First-principles data

crystal  space group  system  theory  result
Ti3TaN  No. 221  -  r2SCAN meta-GGA  shear modulus 96 GPa; elastic modulus 247 GPa
Ni6AlSi  No. 123  u: 11.7, j: 1.29, double counting: fixed, bands: r2scan, kelvin: 833  r²SCAN+DMFT at 833 K with U = 11.7 eV, J = 1.29 eV and a fixed double counting, paramagnetic  DMFT gap in the paramagnetic phase 0.0 eV; largest dynamically screened local magnetic moment along a single axis in the paramagnetic phase (DMFT) 0.20 μ_B
CuSbSe  No. 31  -  vdW-DF-cx  enthalpy of formation -0.10 eV/atom
D022 TaPd3  I4/mmm  (114) surface  r2SCAN meta-GGA  γ_surf 2.26 J m-2